Relaxed structures from a DFT study of an O vacancy near the interface of Al2O3 on As-terminated In0.5Ga0.5As(001)

They can include metastable forms and reference structures, such as a clean host or a free molecule. Learned potentials proposed many of the starting structures, and made any amorphous part.

A periodic cell (Al116As112Ga48H8In48O161, charge +1, net moment 1 μB), relaxed in HSE06:
493
Lattice="11.849 11.7451 0 -11.849 11.7451 0 -0.5169 -0.4714 31.2563" pbc="T T T"
As 4.128 4.8 0.218
As -3.739 7.818 0.208
As 0.925 12.49 0.201
As 7.963 13.799 0.207
As 4.176 16.446 0.17
As 0.643 18.248 0.242
As -3.923 13.846 0.263
As -1.223 16.575 0.298
As -3.749 19.541 0.252
As 0.647 0.913 0.36
As -1.209 4.998 0.396
H 5.23 5.84 0.363
H 5.263 17.49 0.357
As 0.685 6.618 0.512
As 3.43 9.368 0.639
As 9.597 9.731 0.62
As -2.262 9.763 0.62
In -6.182 8.875 1.201
Ga -9.218 11.87 1.548
In -0.061 14.531 1.514
In 5.763 8.779 1.552
Ga 2.65 11.513 1.6
In 5.726 14.713 1.645
In -0.206 2.979 1.704
Ga 8.513 11.789 1.738
In -6.121 14.802 1.67
Ga 2.548 17.507 1.722
In -0.129 20.315 1.734
Ga -3.376 11.797 1.753
Ga -2.816 17.703 1.811
Ga 2.618 5.821 1.921
Ga -2.89 6.044 1.854
In -0.178 8.712 1.888
As 4.088 19.129 2.897
As -10.379 10.193 3.035
As 4.119 13.102 2.988
As -4.481 4.469 3.061
As -4.717 10.189 3.089
As -1.775 13.18 3.081
As 10.022 13.201 3.14
As -7.756 13.256 3.056
As -4.45 16.232 3.102
As 4.19 7.265 3.2
As 7.241 10.221 3.188
As 1.412 15.931 3.209
As 1.404 4.243 3.334
As 1.39 10.199 3.308
As -1.673 19.086 3.44
As -1.746 7.387 3.498
In 11.66 11.658 4.528
In 5.666 17.651 4.484
In -6.207 11.728 4.579
In 5.647 11.717 4.626
Ga -3.15 14.631 4.565
Ga 2.848 14.555 4.624
Ga 8.641 14.655 4.613
Ga 2.804 20.496 4.566
Ga 2.825 2.854 4.741
In 5.733 5.792 4.689
Ga 2.792 8.705 4.695
Ga 8.681 8.805 4.723
Ga -3.268 8.857 4.714
In -0.267 11.697 4.655
In -0.117 17.44 4.722
In -0.17 5.763 4.784
As -4.549 13.163 6.04
As 4.182 16.104 6.037
As -4.617 7.298 6.086
As 7.313 7.294 6.14
As -7.742 10.231 6.082
As 4.127 10.22 6.139
As 10.092 10.262 6.115
As -10.447 13.082 6.089
As 1.426 13.119 6.091
As 7.288 13.164 6.076
As -1.811 16.045 6.129
As 1.461 19.018 6.078
As -1.844 4.312 6.15
As 4.181 4.312 6.185
As 1.43 7.262 6.184
As -1.843 10.261 6.16
Ga 2.794 17.536 7.547
In -0.193 2.828 7.565
Ga -3.221 5.829 7.575
Ga 2.78 5.782 7.625
In -0.22 8.747 7.596
In -6.159 8.771 7.597
In 5.727 8.761 7.62
Ga -9.1 11.645 7.611
Ga -3.198 11.725 7.588
Ga 2.754 11.666 7.615
Ga 8.693 11.716 7.562
In -6.087 14.571 7.631
In -0.171 14.586 7.573
In 5.728 14.639 7.578
Ga -3.163 17.555 7.595
In -0.176 20.466 7.562
As 1.389 4.309 9.048
As -1.79 13.144 9.044
As 1.414 16.084 9.025
As 4.125 18.994 9.04
As -4.547 4.353 9.073
As -1.833 7.275 9.055
As 4.14 7.255 9.064
As -10.452 10.172 9.078
As -4.54 10.232 9.055
As 1.389 10.196 9.081
As 7.35 10.236 9.051
As -7.711 13.107 9.08
As 4.144 13.149 9.058
As 10.059 13.136 9.051
As -4.521 16.087 9.079
As -1.787 19.019 9.056
In -0.203 -0.086 10.53
Ga -3.146 2.875 10.508
Ga 2.767 2.856 10.527
In -0.248 5.762 10.51
Ga 2.759 8.69 10.533
Ga -3.178 8.766 10.548
Ga 8.698 8.761 10.545
In -0.211 11.673 10.537
In 5.756 11.685 10.547
Ga -3.13 14.616 10.518
Ga 2.769 14.619 10.519
In -0.219 17.506 10.517
Ga 2.759 20.415 10.538
In -6.167 5.798 10.557
In 5.699 5.786 10.56
In -6.109 11.659 10.584
As 1.374 1.422 11.979
As -1.782 4.268 12.029
As 4.122 4.297 12.045
As 1.35 7.215 11.978
As -4.563 7.274 11.996
As 7.304 7.27 11.991
As -7.675 10.103 11.983
As 4.185 10.13 11.96
As -1.783 10.218 12.032
As 10.078 10.213 12.036
As -4.493 13.187 12.004
As 1.373 13.184 11.977
As 7.355 13.192 12.005
As -1.765 16.013 12.03
As 4.12 16.045 12.049
As 1.36 18.952 11.999
Ga -9.067 11.634 13.307
Ga 2.789 11.649 13.3
Ga -3.209 5.757 13.402
Ga -3.196 17.497 13.404
Ga 2.664 5.726 13.479
In -0.195 8.7 13.488
Ga -3.106 11.764 13.487
Ga 8.752 11.767 13.481
In -6.065 14.621 13.537
In 5.78 14.625 13.541
Ga 2.666 17.457 13.496
In -0.196 20.436 13.497
In -0.176 2.84 13.58
In -6.112 8.685 13.584
In 5.744 8.698 13.557
In -0.177 14.585 13.593
As -10.427 10.276 14.813
As 1.426 10.286 14.806
As -7.71 13.034 14.791
As 4.137 13.04 14.803
As -1.882 7.187 14.862
As 4.011 7.183 14.918
As -4.461 10.302 14.895
As 7.399 10.298 14.884
As -1.875 18.919 14.873
As 4.011 18.907 14.936
As -4.549 4.451 15.05
As -4.541 16.188 15.047
As -1.713 1.38 15.129
As 1.38 4.287 15.127
As -1.723 13.123 15.135
As 1.379 16.022 15.146
Ga -3.076 8.814 16.31
Ga 8.777 8.808 16.308
Ga -9.006 8.894 16.284
Ga 2.844 8.905 16.289
In -6.243 11.572 16.38
In 5.626 11.576 16.367
Ga -9.064 14.32 16.411
Ga 2.774 14.305 16.434
Ga -3.145 2.968 16.456
In -0.333 5.824 16.473
In 5.508 5.76 16.547
Ga -3.156 14.7 16.474
In -0.332 17.558 16.496
In -11.932 11.547 16.6
In -0.088 11.549 16.598
In 5.509 17.5 16.576
As -5.281 8.006 17.53
As 0.731 8.023 17.486
As 6.582 7.99 17.518
As 0.734 19.76 17.492
H -3.425 12.089 17.737
H 8.439 12.099 17.707
As 7.331 13.135 17.748
As -7.264 15.296 17.745
As 2.113 12.346 17.795
As -9.717 12.356 17.774
As -4.535 13.125 17.774
As 4.556 15.298 17.782
As -1.212 9.507 17.908
As -7.176 9.62 17.874
As 4.705 9.623 17.875
As -1.207 21.248 17.908
As -1.849 4.524 18.249
As -1.846 16.253 18.272
H 1.052 7.728 18.936
H 1.058 19.477 18.945
Al 3.032 3.937 19.449
Al 2.994 15.714 19.473
O 9.601 11.502 19.742
O 1.431 4.643 19.764
O -2.278 11.507 19.774
O 1.392 16.415 19.814
O -4.952 17.621 19.845
Al -0.149 3.734 19.86
O -4.986 5.921 19.854
Al 6.934 7.821 19.913
Al -4.957 7.85 19.932
Al -0.177 15.49 19.918
O 0.012 1.943 19.983
Al -3.224 5.723 19.974
O -0.021 13.702 20.006
Al -3.2 17.432 20.005
Al -10.26 12.78 20.084
Al 1.554 12.793 20.101
O 6.956 9.59 20.199
Al -4.39 13.477 20.203
Al 7.479 13.476 20.176
O -4.935 9.613 20.252
O 4.512 12.092 20.319
O -3.084 7.495 20.409
O -7.354 12.07 20.361
O -3.054 19.208 20.407
Al -1.439 1.038 20.5
O -2.7 2.321 20.523
Al 8.336 10.656 20.514
Al -1.463 12.786 20.536
O 3.842 5.135 20.592
Al -3.539 10.668 20.555
Al 5.619 10.801 20.576
O -2.731 14.073 20.565
O 3.807 16.915 20.603
Al -6.238 10.815 20.7
O -9.085 14.235 20.685
O 2.746 14.246 20.683
O 6.113 14.524 20.703
Al -7.347 13.678 20.81
Al 4.51 13.705 20.751
O -5.76 14.517 20.75
Al 5.496 5.72 20.897
Al -6.389 5.755 20.905
O 7.121 11.896 20.913
O -4.742 11.913 20.986
Al 2.153 5.817 21.057
O -6.427 7.518 21.132
O 5.474 7.485 21.096
Al 2.113 17.577 21.107
O -10.661 11.595 21.29
O 1.102 11.617 21.298
O 2.654 7.502 21.407
O 2.605 19.253 21.482
O -0.693 3.862 21.584
O -3.1 4.954 21.596
O 0.416 6.372 21.592
O -3.111 16.679 21.641
Al -2.019 8.244 21.671
O -0.7 15.592 21.654
O 0.376 18.108 21.707
Al -1.99 19.973 21.663
O -0.314 8.865 21.845
O -2.727 9.868 21.91
O 9.159 9.861 21.867
O -0.288 20.625 21.881
Al -2.493 3.321 22.005
Al 4.165 8.295 22.001
O 4.742 10.014 21.989
Al -7.738 8.314 22.067
O -7.134 10.03 22.099
Al -2.519 15.046 22.064
O -1.31 0.703 22.277
O -1.369 12.473 22.316
O -5.601 5.112 22.414
Al 1.094 7.841 22.373
Al -11.159 10.383 22.381
Al 0.623 10.381 22.378
O -5.606 16.845 22.443
O 1.994 4.733 22.517
O -7.437 14.349 22.549
O 4.437 14.384 22.494
Al -5.676 15.045 22.503
Al 6.197 15.054 22.451
Al 1.061 19.573 22.483
Al 0.196 4.979 22.622
O 7.818 14.291 22.636
O 2.007 16.502 22.559
Al 2.711 3.164 22.727
O -4.061 14.28 22.709
Al 2.731 14.922 22.719
Al 0.205 16.689 22.721
Al -3.918 5.875 22.918
O -2.584 7.16 22.993
O 1.922 9.386 23.027
Al -3.917 17.618 22.956
O -2.555 18.886 22.986
O -9.903 9.377 23.105
Al 9.783 10.836 23.203
Al -0.414 1.808 23.344
O 1.264 2.374 23.321
Al -2.142 10.837 23.26
Al -0.418 13.579 23.336
O 1.25 14.173 23.293
Al 4.815 10.957 23.544
O -1.72 2.972 23.665
O 4.125 7.693 23.709
Al -7.088 10.94 23.679
O 5.924 12.466 23.725
O -1.739 14.719 23.718
O -7.774 7.72 23.779
O -0.469 10.682 23.839
O -5.985 12.453 23.806
O -0.394 22.462 23.839
O 8.505 11.752 23.979
Al 7.502 13.207 23.99
O 1.263 7.273 24.067
O -3.416 11.732 24.057
O 3.565 12.228 24.096
Al -4.401 13.195 24.06
O -4.767 7.011 24.244
O -4.733 18.793 24.243
O 1.162 19.073 24.212
O -0.404 5.166 24.301
O 6.153 9.983 24.337
O -8.334 12.207 24.254
O 6.141 14.869 24.306
O -3.52 4.831 24.376
Al 4.664 13.653 24.413
O -5.749 14.85 24.366
O -3.533 16.583 24.442
O -0.405 16.891 24.414
Al 2.595 8.545 24.541
O 9.09 9.436 24.498
O -5.773 9.98 24.479
Al -7.233 13.645 24.485
Al -3.055 7.686 24.635
Al -9.285 8.541 24.642
O -2.847 9.411 24.569
O 3.247 14.994 24.606
Al -3.003 19.462 24.605
O 3.227 3.247 24.653
Al 5.411 7.149 24.775
Al -6.456 7.16 24.794
O 3.792 9.937 24.82
Al -1.875 4.27 24.884
Al 7.734 10.432 24.904
Al -1.89 15.988 24.949
O -0.008 1.359 25.028
O -8.108 9.94 25.003
Al -4.178 10.421 25.014
O 0.035 13.091 24.979
Al -5.17 4.615 25.087
Al -5.171 16.324 25.144
Al 1.548 2.356 25.222
Al 1.571 14.083 25.195
O 5.123 5.449 25.281
Al 0.826 6.074 25.298
O 5.1 17.195 25.262
Al -11.934 11.414 25.424
Al -0.112 11.429 25.4
Al 0.735 17.863 25.459
Al 3.052 11.406 25.648
Al 3.598 4.584 25.82
Al -8.845 11.408 25.828
O 7.953 13.367 25.782
Al 3.58 16.318 25.791
O 2.478 5.869 25.94
Al 5.346 9.81 25.949
O 1.381 10.704 25.913
O -3.966 13.374 25.853
O -2.163 18.795 25.933
O -2.27 6.944 25.956
O 2.429 17.589 25.967
Al -6.568 9.813 26.128
O -10.504 10.666 26.085
O 0.977 3.686 26.193
O 4.994 13.636 26.231
O -6.485 8.039 26.335
O 5.355 8.061 26.307
O 2.264 8.407 26.301
O 2.505 12.994 26.273
O -6.938 13.63 26.326
O 1.03 15.341 26.26
O -1.952 3.414 26.429
O -9.441 13.014 26.386
O 2.223 20.079 26.407
O 7.161 10.201 26.547
O 10.386 11.742 26.519
O -1.487 11.81 26.508
O -2.006 15.169 26.501
Al -2.272 1.626 26.576
O -4.774 10.263 26.667
Al -2.346 13.397 26.663
Al 6.6 14.031 26.719
O 6.855 15.794 26.724
Al -5.318 14.017 26.8
O -5.071 15.782 26.793
O 0.304 6.712 26.868
O 4.448 11.047 26.861
Al -1.255 7.546 27.228
O -0.677 9.244 27.246
O -7.562 10.956 27.169
O 0.279 18.377 27.177
Al 1.169 9.525 27.317
O 3.605 15.532 27.415
Al -1.545 19.465 27.407
O 3.461 3.815 27.473
Al 2.146 6.961 27.464
Al 3.567 13.718 27.503
Al 2.237 18.605 27.531
O -0.618 20.999 27.482
Al 1.214 21.168 27.46
Al -8.363 13.729 27.602
Al 1.126 3.765 27.914
Al -6.518 7.496 28.025
Al 5.202 7.589 28.033
Al -1.167 10.815 27.991
Al 1.154 15.318 27.987
Al 10.723 10.875 28.066
O 3.855 6.483 28.226
Al 7.778 9.964 28.185
O 3.935 18.182 28.231
O -3.279 20.132 28.207
Al -2.1 3.658 28.27
Al -5.01 4.751 28.336
O -3.38 8.418 28.324
Al -4.079 9.975 28.28
O -2.383 1.873 28.356
O -5.147 6.486 28.397
O 0.524 11.093 28.366
O -2.504 13.668 28.432
O 6.971 13.71 28.381
Al -2.144 15.437 28.392
Al -5.126 16.55 28.376
O -5.253 18.309 28.441
O -11.315 11.254 28.539
O -5.017 13.644 28.454
O 1.804 8.426 28.639
Al 4.8 11.148 28.62
O 1.929 13.823 28.622
O -0.453 15.846 28.622
O 1.772 2.262 28.678
O -0.468 4.115 28.673
O 1.678 5.352 28.687
O -2.741 11.098 28.719
O 9.104 11.059 28.724
O 1.806 16.945 28.655
O -3.317 4.833 28.762
O -1.481 6.747 28.822
O -7.013 8.976 28.842
O 4.725 9.115 28.792
O -3.43 16.61 28.789
O 1.924 20.089 28.787
Al -6.966 11.047 28.927
O 4.527 13.016 28.864
O -1.608 18.445 28.861
Al 3.612 4.874 28.986
O 6.614 11.083 28.967
O -7.502 12.958 28.997
Al 3.699 16.534 28.952
Al -0.023 17.568 28.963
Al -3.357 6.819 29.078
O -5.186 11.087 29.119
Al -3.441 18.542 29.132
O 3.029 11.009 29.184
Al 8.036 12.488 29.188
O -6.458 15.767 29.218
O 5.499 15.768 29.205
Al 1.607 12.164 29.346
Al -3.833 12.51 29.251
Al -0.091 5.735 29.382
Al -10.783 12.63 29.507
Al 3.074 9.253 29.581
Al -6.23 14.01 29.728
Al 5.736 14.026 29.66
Al -8.508 8.59 29.858
H 9.449 9.494 30.438
H -2.329 9.506 30.459
As -8.04 10.516 31.219

A periodic cell (Al116As112Ga48H8In48O161), relaxed in HSE06:
493
Lattice="11.849 11.7451 0 -11.849 11.7451 0 -0.5169 -0.4714 31.2563" pbc="T T T"
As 0.448 0.915 0.246
As 4.128 4.783 0.205
As -3.74 7.749 0.192
As 0.922 12.456 0.186
As 7.968 13.783 0.225
As 4.153 16.398 0.186
As -3.758 19.518 0.241
As -3.897 13.85 0.277
As -1.248 16.519 0.289
As 0.627 18.186 0.273
As -1.234 4.944 0.391
H 5.224 5.818 0.402
H 5.239 17.442 0.415
As 0.654 6.569 0.509
As 3.42 9.338 0.631
As -2.297 9.711 0.615
As 9.589 9.707 0.629
In -6.421 8.611 0.959
In 5.748 8.743 1.548
Ga -9.447 11.931 1.511
In -0.125 14.456 1.512
Ga 2.631 11.474 1.599
In -6.167 14.741 1.635
In -0.262 2.92 1.685
Ga -3.459 11.722 1.725
In 5.724 14.673 1.659
In -0.157 20.26 1.74
Ga -2.896 6.009 1.829
Ga 8.515 11.761 1.752
Ga 2.509 17.416 1.778
Ga -2.854 17.655 1.79
Ga 2.589 5.77 1.906
In -0.213 8.667 1.877
As -4.893 10.073 2.924
As 4.098 13.062 2.988
As -7.829 13.198 3.004
As 4.048 19.011 2.953
As 1.452 21.878 3.021
As -4.494 4.433 3.072
As -1.843 13.099 3.067
As -4.494 16.176 3.079
As 4.16 7.223 3.188
As 7.222 10.184 3.187
As 9.993 13.168 3.177
As 1.345 15.835 3.224
As 1.364 4.19 3.313
As 1.359 10.156 3.296
As -1.713 19.028 3.434
As -1.785 7.35 3.494
In -6.264 11.642 4.499
In 11.64 11.599 4.517
Ga -3.201 14.573 4.543
In 5.624 17.559 4.512
Ga -3.381 8.821 4.618
In -0.316 11.637 4.642
In 5.622 11.673 4.624
Ga 2.806 14.487 4.632
Ga 8.605 14.612 4.627
Ga 2.769 20.42 4.564
Ga 2.795 2.809 4.713
In 5.703 5.745 4.669
Ga 2.761 8.661 4.681
Ga 8.651 8.757 4.717
In -0.161 17.381 4.72
In -0.203 5.717 4.763
As -4.614 13.091 5.992
As 7.279 7.246 6.132
As -4.659 7.254 6.068
As -7.781 10.181 6.065
As -1.927 10.197 6.107
As 4.095 10.176 6.132
As 10.066 10.212 6.111
As -10.474 13.038 6.076
As 1.379 13.052 6.09
As 7.252 13.119 6.088
As -1.859 15.985 6.12
As 4.136 16.025 6.059
As 1.413 18.96 6.082
As -1.872 4.276 6.151
As 4.146 4.268 6.168
As 1.394 7.219 6.17
Ga 2.756 17.484 7.545
In -0.218 2.786 7.55
Ga 2.748 5.742 7.608
Ga -3.253 5.798 7.561
In -6.195 8.727 7.579
In -0.28 8.707 7.555
In 5.698 8.718 7.609
Ga -9.129 11.6 7.594
Ga 2.716 11.611 7.611
Ga -3.245 11.676 7.551
Ga 8.667 11.67 7.556
In -6.122 14.516 7.599
In -0.209 14.537 7.562
In 5.691 14.58 7.595
Ga -3.199 17.505 7.584
In -0.211 20.417 7.562
As 1.362 4.269 9.039
As -1.865 7.238 9.048
As -4.575 10.19 9.042
As 7.321 10.192 9.045
As -1.834 13.092 9.023
As 10.034 13.097 9.042
As 1.376 16.033 9.023
As 4.092 18.951 9.031
As -4.576 4.317 9.064
As 4.109 7.213 9.054
As -10.481 10.13 9.07
As 1.34 10.141 9.061
As -7.741 13.065 9.069
As 4.104 13.092 9.065
As -4.559 16.032 9.062
As -1.823 18.969 9.053
Ga -3.17 2.841 10.495
Ga 2.743 2.819 10.516
In -0.273 5.727 10.496
In 5.672 5.744 10.544
Ga 2.723 8.649 10.519
Ga -3.209 8.732 10.536
Ga 8.669 8.719 10.537
In -0.244 11.634 10.519
In 5.731 11.64 10.544
In 11.623 11.623 10.52
Ga -3.16 14.572 10.502
Ga 2.737 14.575 10.516
In -0.247 17.465 10.512
In 5.655 17.508 10.548
Ga 2.732 20.377 10.529
In -6.135 11.621 10.571
As 1.351 1.387 11.973
As -1.806 4.233 12.019
As 4.098 4.26 12.039
As -4.59 7.24 11.99
As 1.324 7.176 11.974
As 7.275 7.229 11.983
As -7.701 10.068 11.976
As 4.151 10.09 11.952
As -1.811 10.183 12.024
As 10.052 10.178 12.025
As -4.519 13.149 11.997
As 1.341 13.142 11.97
As 7.332 13.158 11.995
As -1.795 15.97 12.02
As 4.094 16.008 12.04
As 1.335 18.914 11.993
Ga -9.085 11.604 13.302
Ga 2.766 11.617 13.295
Ga -3.228 5.726 13.392
Ga -3.217 17.46 13.394
Ga 2.643 5.691 13.474
In -0.218 8.671 13.478
In 5.718 8.665 13.547
Ga -3.127 11.733 13.48
Ga 8.732 11.737 13.471
In -6.083 14.591 13.532
In 5.763 14.596 13.531
Ga 2.647 17.423 13.489
In -0.216 20.407 13.486
In -0.195 2.811 13.572
In -6.134 8.657 13.578
In -0.199 14.552 13.587
As -10.45 10.247 14.804
As 1.403 10.257 14.801
As -7.725 13.005 14.79
As 4.12 13.013 14.797
As -1.903 7.157 14.853
As 3.99 7.152 14.913
As -4.481 10.275 14.891
As 7.375 10.271 14.871
As -1.896 18.889 14.86
As 3.992 18.876 14.93
As -4.565 4.422 15.044
As -4.557 16.159 15.044
As -1.732 1.351 15.123
As 1.361 4.255 15.125
As -1.741 13.092 15.132
As 1.361 15.991 15.139
Ga -3.097 8.784 16.302
Ga 8.755 8.78 16.292
Ga -9.019 8.872 16.273
Ga 2.829 8.882 16.28
In -6.255 11.549 16.383
In 5.612 11.554 16.364
Ga -9.077 14.289 16.413
Ga 2.762 14.28 16.433
Ga -3.159 2.942 16.453
In 5.495 5.74 16.541
In -0.349 5.8 16.465
Ga -3.17 14.673 16.472
In -0.345 17.539 16.484
In -11.947 11.523 16.596
In -0.102 11.525 16.599
In 5.5 17.481 16.572
As -5.295 7.986 17.533
As 0.714 8 17.48
As 6.566 7.974 17.513
As 0.716 19.742 17.484
H -3.43 12.066 17.742
H 8.43 12.077 17.712
As -7.272 15.278 17.736
As -9.732 12.324 17.772
As 2.104 12.32 17.791
As -4.539 13.102 17.785
As 7.322 13.113 17.757
As 4.544 15.283 17.779
As -1.233 9.481 17.898
As -7.197 9.595 17.866
As 4.683 9.602 17.866
As -1.232 21.223 17.893
As -1.852 4.513 18.256
As -1.842 16.246 18.274
H 1.028 7.698 18.931
H 1.031 19.451 18.938
Al 3.044 3.94 19.451
Al 3.008 15.729 19.482
O 9.625 11.515 19.743
O 1.443 4.652 19.765
O -2.242 11.522 19.776
O 1.41 16.436 19.823
O -4.937 17.636 19.841
Al -0.137 3.744 19.865
O -4.972 5.929 19.863
Al 6.947 7.835 19.908
Al -4.943 7.86 19.937
Al -0.158 15.51 19.924
O 0.029 1.955 19.986
Al -3.212 5.728 19.985
O 0.004 13.723 20.006
Al -3.185 17.446 20.001
Al -10.247 12.784 20.085
Al 1.571 12.806 20.096
O -4.91 9.629 20.238
O 6.974 9.608 20.185
Al -4.362 13.484 20.215
Al 7.498 13.481 20.187
O 4.549 12.106 20.31
O -3.07 7.502 20.413
O -7.31 12.074 20.358
O -3.039 19.222 20.411
Al -1.42 1.05 20.507
O -2.684 2.331 20.529
Al -3.504 10.677 20.548
Al 8.364 10.663 20.514
Al -1.434 12.804 20.541
O 3.858 5.147 20.58
Al 5.652 10.821 20.596
O -2.703 14.09 20.56
O 3.827 16.929 20.606
Al -6.195 10.831 20.729
Al 4.528 13.72 20.747
O -9.065 14.228 20.652
O 2.765 14.251 20.671
O -5.739 14.522 20.743
O 6.135 14.534 20.708
Al -7.331 13.684 20.804
Al 5.51 5.737 20.892
Al -6.371 5.77 20.92
O 7.153 11.903 20.935
O -4.699 11.919 21.004
Al 2.168 5.827 21.054
O -6.405 7.533 21.146
O 5.488 7.504 21.091
Al 2.135 17.595 21.121
O -10.645 11.604 21.297
O 1.121 11.629 21.292
O 2.669 7.512 21.402
O 2.631 19.266 21.503
O -0.678 3.877 21.588
O -3.086 4.963 21.607
O 0.432 6.38 21.598
O -3.088 16.693 21.633
Al -1.999 8.251 21.674
O -0.675 15.612 21.66
O 0.404 18.124 21.733
Al -1.964 19.982 21.669
O -0.294 8.878 21.845
O -2.701 9.878 21.907
O 9.182 9.869 21.869
O -0.263 20.632 21.898
Al -2.475 3.33 22.014
Al 4.177 8.314 21.998
O 4.764 10.032 21.993
Al -7.714 8.327 22.094
O -7.096 10.04 22.113
Al -2.492 15.063 22.064
O -1.294 0.717 22.282
O -1.343 12.501 22.32
O -5.583 5.121 22.423
Al 1.112 7.853 22.372
Al -11.135 10.393 22.396
Al 0.645 10.395 22.375
O -5.584 16.861 22.43
O 2.016 4.748 22.514
O -7.422 14.37 22.534
O 4.454 14.396 22.493
Al -5.651 15.059 22.491
Al 6.217 15.063 22.458
Al 1.091 19.587 22.516
Al 0.217 4.986 22.63
O 7.838 14.298 22.645
O 2.033 16.512 22.567
O -4.032 14.293 22.695
Al 2.757 14.937 22.745
Al 0.231 16.701 22.739
Al 2.738 3.188 22.771
Al -3.9 5.885 22.933
Al -3.894 17.634 22.947
O -2.561 7.169 22.997
O 1.947 9.399 23.018
O -2.53 18.896 22.988
O -9.88 9.391 23.125
Al 9.804 10.842 23.21
O 1.278 2.397 23.33
Al -2.121 10.841 23.267
O 1.273 14.186 23.31
Al -0.395 1.815 23.355
Al -0.401 13.6 23.351
Al 4.834 10.972 23.552
O -1.7 2.984 23.671
O 4.141 7.714 23.703
Al -7.047 10.956 23.689
O 5.943 12.478 23.73
O -1.715 14.749 23.724
O -7.75 7.731 23.8
O -0.441 10.707 23.835
O -5.947 12.475 23.787
O -0.377 22.476 23.845
O 8.523 11.755 23.985
Al 7.524 13.213 24
O 1.274 7.295 24.068
O -3.381 11.754 24.065
O 3.585 12.248 24.102
Al -4.367 13.218 24.059
O -4.744 7.03 24.249
O -8.293 12.223 24.233
O -4.713 18.805 24.241
O 1.196 19.09 24.249
O -0.376 5.168 24.315
O 6.173 9.995 24.339
O -5.72 14.877 24.34
O 6.159 14.878 24.31
O -3.499 4.84 24.392
Al 4.689 13.667 24.427
O -3.509 16.603 24.429
O -0.364 16.906 24.433
Al 2.614 8.564 24.54
O 9.11 9.436 24.502
O -5.729 10.007 24.492
Al -7.195 13.662 24.477
O 3.249 3.272 24.644
Al -3.033 7.705 24.637
O -2.814 9.43 24.56
O 3.274 15.015 24.619
Al -2.976 19.46 24.616
Al -9.268 8.574 24.689
Al -6.433 7.17 24.814
Al 5.429 7.173 24.769
O 3.812 9.956 24.82
Al -1.853 4.272 24.9
Al 7.756 10.433 24.909
O 0.011 1.366 25.034
O -8.067 9.954 25.002
Al -4.137 10.444 25.031
O 0.048 13.12 25.001
Al -1.868 16.023 24.958
Al -5.148 4.616 25.104
Al -5.156 16.355 25.119
Al 1.56 2.366 25.238
Al 1.592 14.105 25.211
O 5.134 5.473 25.258
Al 0.842 6.1 25.304
O 5.128 17.204 25.275
Al -11.902 11.419 25.437
Al -0.091 11.448 25.402
Al 0.782 17.871 25.495
Al 3.072 11.423 25.652
Al 3.62 4.605 25.816
Al -8.806 11.43 25.812
O 7.974 13.372 25.791
Al 3.604 16.34 25.814
O 2.492 5.883 25.932
O 1.403 10.717 25.903
O -3.93 13.405 25.851
O -2.135 18.777 25.936
O -2.245 6.969 25.958
Al 5.366 9.827 25.954
O 2.48 17.633 26.011
Al -6.527 9.826 26.138
O -10.455 10.684 26.056
O 1.009 3.671 26.242
O 5.018 13.643 26.241
O -6.46 8.051 26.349
O 5.366 8.079 26.302
O 2.285 8.421 26.298
O 2.525 13.01 26.281
O -6.887 13.669 26.292
O 1.078 15.38 26.27
O -1.927 3.415 26.443
O -9.389 13.037 26.362
O 10.419 11.75 26.536
O -1.471 11.813 26.503
O -1.975 15.194 26.505
O 2.252 20.131 26.464
Al -2.248 1.627 26.592
O 7.178 10.211 26.55
O -4.724 10.261 26.679
Al -2.304 13.419 26.66
Al 6.624 14.031 26.738
O 6.872 15.793 26.739
Al -5.28 14.058 26.801
O -5.05 15.827 26.767
O 0.326 6.73 26.876
O 4.464 11.06 26.866
O -7.492 11.021 27.122
Al -1.236 7.56 27.24
O -0.655 9.257 27.249
O 0.303 18.389 27.2
Al 1.189 9.537 27.313
O 3.633 15.543 27.432
Al -1.465 19.445 27.396
O 3.526 3.849 27.462
Al 2.167 6.969 27.462
Al 3.59 13.728 27.516
O -0.59 20.994 27.463
Al 1.252 21.254 27.549
Al -8.332 13.773 27.589
Al 2.293 18.666 27.586
Al 1.148 3.696 27.972
Al 5.221 7.61 28.03
Al -1.139 10.83 27.994
Al 1.192 15.344 28.003
Al -6.485 7.527 28.054
Al 10.757 10.864 28.079
O 3.869 6.509 28.226
Al 7.808 9.971 28.186
O -3.248 20.146 28.204
Al -2.079 3.651 28.295
Al -4.987 4.764 28.347
Al -4.05 9.997 28.306
O 0.556 11.11 28.349
Al -5.083 16.597 28.347
O 3.984 18.196 28.285
O -2.385 1.875 28.365
O -5.114 6.499 28.388
O -3.351 8.435 28.358
O -2.409 13.672 28.435
O 6.983 13.711 28.4
Al -2.106 15.454 28.402
O -5.22 18.349 28.415
O -11.248 11.145 28.503
O -4.886 13.765 28.456
O 1.821 8.437 28.635
Al 4.823 11.154 28.628
O 1.952 13.835 28.629
O -0.416 15.864 28.629
O 1.864 2.205 28.69
O -0.445 4.097 28.699
O 1.704 5.332 28.69
O -2.7 11.111 28.739
O 9.13 11.064 28.729
O 1.841 16.962 28.684
O -3.294 4.833 28.764
O -1.453 6.742 28.821
O -6.937 9.034 28.836
O 4.74 9.132 28.794
O -3.389 16.645 28.762
O 2.008 20.092 28.849
Al -6.914 11.202 28.861
O 4.546 13.024 28.875
O -7.323 13.097 28.888
O -1.566 18.468 28.882
Al 3.643 4.893 28.979
O 6.637 11.086 28.968
Al 3.732 16.544 28.97
Al 0.013 17.58 28.991
Al -3.329 6.823 29.099
O -5.139 11.171 29.095
Al -3.404 18.57 29.119
O 3.05 11.02 29.197
Al 8.064 12.493 29.198
O 5.524 15.781 29.228
O -6.403 15.853 29.23
Al 1.627 12.174 29.349
Al -3.77 12.551 29.251
Al -0.057 5.728 29.367
Al 3.088 9.261 29.583
Al -10.465 12.409 29.565
Al 5.754 14.034 29.678
Al -6.128 14.111 29.713
Al -8.435 8.861 29.886
H 9.435 9.485 30.448
H -2.338 9.461 30.463
As -8.631 11.125 30.623
